A neutral Ca-on-Pb antisite in CaPb3 (Pm-3m) (32-atom cell) was studied in rev-vdW-DF2 (remark: doubtful), where its electronic density of states near the Fermi level (within about 0.4 eV) equals 0.527 states/eV per atom.
A neutral Sc-on-Zn antisite (12-fold site) in ScZn2 (P63/mmc) (36-atom cell) was studied in DFT-PBEsol, where its electronic density of states near the Fermi level (within about 0.4 eV) equals 0.858 states/eV per atom.
Within DFT-r2SCAN, MgAgZn (#187) is found to have an electronic density of states near the Fermi level (within about 0.4 eV) of 0.254 states/eV per atom.
Au at the Pd position (AuPd) in PdCuIn4 (#97) (x_Au = 25%) was studied in DFT-PBEsol, where its electronic density of states near the Fermi level (within about 0.4 eV) equals 0.380 states/eV per atom.
Ta at the Ti position (TaTi) in Ti2C (#141) (sublattice concentration 1/16) was studied in DFT-PBEsol, where its electronic density of states near the Fermi level (within about 0.4 eV) equals 0.532 states/eV per atom.
Within DFT-PBEsol, a neutral Ge vacancy (next to 5 Ge, 2 Nb and 3 Ti) in TiNb2Ge6 (C222) (36-atom cell) is found to have an electronic density of states near the Fermi level (within about 0.4 eV) of 0.396 states/eV per atom.
ZrOsAs (#157) was studied in BLYP, where its electronic density of states near the Fermi level (within about 0.4 eV) equals 0.494 states/eV per atom.
Te at the P position (TeP) (6-fold site) in In2PSb (#2) (sublattice concentration 1/9) was studied in HSEsol, where its electronic density of states near the Fermi level (within about 0.4 eV) equals 0.260 states/eV per atom.
Sn5BiSe6 (#12) was studied in optB88-vdW, where its electronic density of states near the Fermi level (within about 0.4 eV) equals 0.322 states/eV per atom.
Within DFT-r2SCAN, neutral antisite Se on the Te sublattice (SeTe) (site 2 of 4) in In6GaTe4Se3 (#8) (supercell size: 42 atoms) is found to have an electronic density of states near the Fermi level (within about 0.4 eV) of 0.366 states/eV per atom.
Within DFT-r2SCAN, a neutral Pd vacancy (VPd) (site 1 of 3) in Ba2SrPd9 (#12) (supercell size: 36 atoms) is found to have an electronic density of states near the Fermi level (within about 0.4 eV) of 0.658 states/eV per atom.
Pb at the Si position (PbSi) (4-fold site) in CaNiSi2 (#15) (sublattice concentration 1/16) was studied in r²SCAN+rVV10+SOC, where its electronic density of states near the Fermi level (within about 0.4 eV) equals 0.394 states/eV per atom.
Se at the Sb position (SeSb) in In5NAs3Sb (#160) (sublattice concentration 1/4) was studied in HSEsol, where its electronic density of states near the Fermi level (within about 0.4 eV) equals 0.057 states/eV per atom.
A neutral O vacancy (VO) (site 3 of 4) in Hf2TaNbO8 (#35) (supercell size: 24 atoms) was studied in HSE12 (remark: doubtful: the average over energy may be far from the value at the Fermi level itself, and can even change the other way), where its electronic density of states near the Fermi level (within about 0.4 eV) equals 0.126 states/eV per atom.
Ti4GaC2 (#63) was studied in DFT-HSE06, where its electronic density of states near the Fermi level (within about 0.4 eV) equals 0.367 states/eV per atom.
Ta2Nb4As3P3 (#8) was studied in DFT-PBEsol, where its electronic density of states near the Fermi level (within about 0.4 eV) equals 0.247 states/eV per atom.
Au3In4Sb2 (#156) was studied in HISS (remark: doubtful), where its electronic density of states near the Fermi level (within about 0.4 eV) equals 0.267 states/eV per atom.
Se at the S position (SeS) (next to 2 Hf and 1 Zr) in HfZr2S3Te3 (#1) (sublattice concentration 1/12) was studied in MS1, where its electronic density of states near the Fermi level (within about 0.4 eV) equals 0.178 states/eV per atom.
Within r²SCAN-L, Cd at the Zn position (CdZn) (next to 2 Ni and 7 Zn) in NiZn6 (#63) (sublattice concentration 1/24) is found to have an electronic density of states near the Fermi level (within about 0.4 eV) of 0.266 states/eV per atom.
Within DFT-PBEsol, Ir4Ag2Rh (#63) is found to have an electronic density of states near the Fermi level (within about 0.4 eV) of 1.040 states/eV per atom and an alloy formation enthalpy from the I4/mmm parent compounds Ir4Rh3 and Ir4Ag3 of 115.1 meV atom⁻¹.
Within DFT-PBEsol, a neutral native Pt interstitial (Pt_i) in La2Pt4Al3Si (#115) (supercell size: 30 atoms) is found to have an electronic density of states near the Fermi level (within about 0.4 eV) of 0.557 states/eV per atom.
A neutral Ga vacancy (VGa) (4-fold site) in Ba2Au4Ga3Sn (#115) (supercell size: 30 atoms) was studied in DFT-r2SCAN, where its electronic density of states near the Fermi level (within about 0.4 eV) equals 0.456 states/eV per atom.
Within rVV10, PdCoO2 delafossite is found to have an electronic density of states near the Fermi level (within about 0.4 eV) of 0.255 states/eV per atom.
Within r²SCAN+D3(BJ), Se at the Te position (SeTe) (next to 3 Ta) in Hf2TaS4Te2 (#156) (sublattice concentration 1/8) is found to have an electronic density of states near the Fermi level (within about 0.4 eV) of 0.335 states/eV per atom.
Within BEEF-vdW, neutral antisite Ti on the Si sublattice (TiSi) (next to 2 Ir and 7 Ti) in Ti3Ir2Si3 (#63) (supercell size: 48 atoms) is found to have an electronic density of states near the Fermi level (within about 0.4 eV) of 0.681 states/eV per atom.
Ta at the Y position (TaY) (14-fold site) in Y5Ir3 (#193) (sublattice concentration 1/20) was studied in r²SCAN+SOC, where its electronic density of states near the Fermi level (within about 0.4 eV) equals 0.710 states/eV per atom.
A neutral Rh vacancy (VRh) in La2Rh3Zn (#166) (supercell size: 24 atoms) was studied in optPBE-vdW, where its electronic density of states near the Fermi level (within about 0.4 eV) equals 0.535 states/eV per atom.
Within DFT-PBEsol, Ni substituting for Co (site 4 of 4) in RhCo3 (R-3m) (16.7% Ni) is found to have an electronic density of states near the Fermi level (within about 0.4 eV) of 1.302 states/eV per atom, a spin polarization near E_F of -36.90 %, a net spin magnetisation per cell of 9.944 μ_B and a maximum local spin moment of 1.778 μ_B.
O at the C position (OC) in Ti3TaC (#12) (sublattice concentration 1/6) was studied in DFT-r2SCAN, where its electronic density of states near the Fermi level (within about 0.4 eV) equals 0.867 states/eV per atom.
Within DFT-HSE06, YHfPt6 (#123) is found to have an electronic density of states near the Fermi level (within about 0.4 eV) of 0.425 states/eV per atom.
Within DFT-HSE06, a neutral Rh vacancy (VRh) in HfRhPdSn (#216) (supercell size: 32 atoms) is found to have an electronic density of states near the Fermi level (within about 0.4 eV) of 0.416 states/eV per atom.
Ni at the Cu position (NiCu) in Mn2Pd5Cu (#139) (sublattice concentration 1/4) was studied in DFT-PBEsol, where its electronic density of states near the Fermi level (within about 0.4 eV) equals 0.878 states/eV per atom, its spin polarization near E_F equals 12.60 %, its net spin magnetisation per cell equals 35.52 μ_B and its maximum local spin moment equals 3.873 μ_B.